| formula | symmetry | system | theory | mean density of states in a window of roughly ±0.4 eV centred on EF [states/eV per atom] |
|---|---|---|---|---|
| NiPdB | P4/nbm | 2 + 2 superlattice | r²SCAN | 0.519 |